DFT results

formula  symmetry  functional  net magnetic moment μ [Bohr magnetons per atom]
U2W3Si4 (uranium tungsten silicide)  P21/c  r2SCAN meta-GGA  0.49
Hf-Cr-Mn compound Hf2Cr3Mn  C2/m  r2SCAN meta-GGA  0.01
PuZrF6  R-3m  r²SCAN+U  0.75
Ni-Pt-Cu compound Ni3Pt2Cu2  C2/m  r2SCAN meta-GGA  0.37
CsCu2GeF8  C2/m  r2SCAN meta-GGA  0.08
A15 Cr3Ir  -  r2SCAN meta-GGA  0.00
Fe-Rh-Pt compound Fe2RhPt  I4/mmm  r2SCAN meta-GGA  0.00
Cr-Au compound CrAu4  I4/m  r2SCAN meta-GGA  0.00